DFT results

amorphous Si$_3$N$_4$, surface groups: 4.3 NH$_2$/nm² + 4.3 NH/nm², reaction [C2H3O2]* + HfCl4 → Cl* + [C2H3O2]HfCl3 at a full inhibitor layer of acetic acid (bound by AcOH + NH2* → C2H3O2* + NH3; 4.3 per nm²), less one molecule per cell,, in-plane cell area 1.16 nm²
functional: r2SCAN+rVV10
remark: one patch of a glass that a learned potential made; the slab has a lower form
Hf–O distance of the forming or breaking bond in the activated complex: 2.28 Å
Cl–Si distance of the forming or breaking bond in the activated complex: 2.31 Å
Hf–Cl distance of the forming or breaking bond in the activated complex: 2.66 Å
O–Si distance of the forming or breaking bond in the activated complex: 1.95 Å